Computed values

According to r2SCAN meta-GGA, La$_{3}$MgCu$_{3}$ (Cmcm, No. 63) has a computed band gap of 0.00 eV. At the r2SCAN meta-GGA level, Y2Co2Cu (Immm) shows a volume of 18.0 A^3/atom. At the r2SCAN+rVV10 level, Sn$_{15}$IrTe$_{16}$ (Im$\bar{3}$m, No. 229) shows a formation energy per atom of -0.22 eV atom⁻¹. According to TASK, InAl$_{2}$As$_{3}$ (Cc, No. 9) has a computed smallest vertical gap minus fundamental gap at the TASK level of 0.03 eV. According to r2SCAN+rVV10, Cu$_{2}$Al$_{2}$Se$_{3}$S (C2, No. 5) has a bulk modulus of 79 GPa. According to r2SCAN meta-GGA, a (10$\bar{1}$2) slab of InTa$_{7}$O$_{19}$ (P$\bar{6}$c2, No. 188) has a surface energy per unit area of 1.18 J/m². At the r2SCAN meta-GGA level, Ca47VSn16O16 (I4/mmm) (remark: the magnetic order is undecided) shows a magnetic moment of 0.00 μB per atom. According to r2SCANh, La$_{8}$InAl$_{7}$O$_{24}$ (R$\bar{3}$, No. 148) (spin-unpolarized) has a formation energy per atom of -3.52 eV atom⁻¹. According to r2SCAN meta-GGA, Y$_{4}$Pt$_{3}$Si (Pmm2, No. 25) has a magnetic moment of 0.00 μB per atom. According to r2SCAN meta-GGA, the (310) surface of Nb5W4 (I4/mmm) has a vacuum work function of 3.76 eV. According to r2SCAN+rVV10, Ho$_{5}$CoBi$_{2}$ (Pnma, No. 62) has a shear modulus of 33 GPa and an E of 84 GPa. At the r2SCAN meta-GGA level, NiAu (P4/nmm, No. 129) shows a volume of 14.1 A^3/atom. According to r2SCAN meta-GGA, NiAs2 (Pbca) has a formation energy per atom of -0.28 eV atom⁻¹. According to r2SCAN meta-GGA, W$_{3}$Si$_{4}$ (I4/mmm, No. 139) has a formation energy per atom of -0.27 eV atom⁻¹. At the r2SCAN+rVV10 level, Cs$_{2}$AgVS$_{4}$ (Fddd, No. 70) shows a ρ$_{calc}$ of 3.79 g/cm3, a decomposition energy (negative if stable) of -38 meV per atom and a cohesive energy (E$_{coh}$) of 3.91 eV atom⁻¹. At the r2SCAN meta-GGA level, Ti$_{2}$Mn$_{4}$Al$_{3}$ (I4/mmm, No. 139) shows a shear modulus of 53 GPa and an E of 131 GPa. According to RPBE, a (010) slab of FeCo$_{6}$Ga$_{5}$ (Cmmm, No. 65) has a N adsorption energy (RPBE) of 0.68 eV. At the r2SCAN meta-GGA level, Ti15SiO32 (P1) shows a volume of 9.6 A^3/atom. At the r2SCAN meta-GGA level, Ti$_{3}$Cr$_{2}$Ge$_{3}$ (P6$_{3}$/mcm, No. 193) shows a volume of 15.1 A^3/atom. At the G0W0 from r2SCAN (with r2SCAN's spin-orbit coupling added) level, Ag4SiO4 (P42/n) shows a computed smallest direct gap from G0W0 with spin-orbit coupling of 2.56 eV and a computed direct QP gap minus fundamental QP gap (G_0W_0, SOC included) of 0.55 eV. According to r2SCAN+rVV10, a (111) slab of L21 Ni$_{2}$TaGa (spin-unpolarized) has a vacuum work function of 4.94 eV. According to PET-MAD, by classical dynamics, Mg$_{3}$Pt$_{3}$Zn$_{2}$ (Immm, No. 71) (temperature: 1600) has a linear thermal expansivity α averaged over 300–1600 K in MD with a foundation potential of 23.7 ppm/K. At the r2SCAN meta-GGA level, FeGaAl (Pmmm, No. 47) shows a largest local moment of 1.92 μ_B, a volume magnetization μ$_{0M}$ of 0.00 T, a magnitude of the spin polarisation P at the Fermi energy of 0.00 % and a min(E$_{non}$-FM) − E$_{FM}$ of -83 meV per magnetic atom. At the r2SCAN+rVV10 level, Cs$_{2}$SiS$_{3}$ (C2/m, No. 12) shows a volume of 32.5 A^3/atom. According to DFT (PBEsol), a (01$\bar{1}$5) slab of Nb$_{6}$Cr$_{7}$ (R$\bar{3}$m, No. 166) (spin-unpolarized) has a vacuum work function of 4.17 eV. At the r2SCANh level, Cu$_{7}$AuIn$_{8}$S$_{16}$ (I$\bar{4}$, No. 82) (spin-unpolarized) shows a volume of 21.5 A^3/atom. At the r2SCAN+rVV10 level, NaSb(PO$_{4}$)$_{2}$ (R$\bar{3}$, No. 148) shows a shear modulus of 33 GPa and an E of 73 GPa. According to r2SCAN meta-GGA, a (100) slab of lautite (CuAsS) (Pnma, No. 62) has a surface energy per unit area of 0.46 J/m². According to r2SCAN meta-GGA, Nb8Mn (I4/mmm) has a ρ$_{calc}$ of 8.41 g/cm3, a decomposition energy (negative if stable) of 25 meV per atom, a cohesive energy (E$_{coh}$) of 6.06 eV atom⁻¹ and an electronic density of states at the Fermi level N(E$_{F}$) of 1.13 per eV per atom. At the an optimally tuned hybrid (PBE-based, with a spin-orbit correction) level, pyrite-type CdSe2 (Pa-3) shows a computed optimally tuned hybrid-functional separation between the lowest direct gap and the fundamental gap of 0.22 eV. According to r2SCAN meta-GGA, the (20-21) surface of MoIr3 (P63/mmc) has a surface energy per unit area of 3.09 J/m². According to the study of adsorption in HSE06+D4 (starting from r2SCAN+rVV10's structures), a (100) slab of CaLa$_{2}$Te$_{4}$ (I$\bar{4}$2d, No. 122) (remark: at this coverage) has an adsorption energy ΔE_H calculated with HSE06+D4 of 0.96 eV.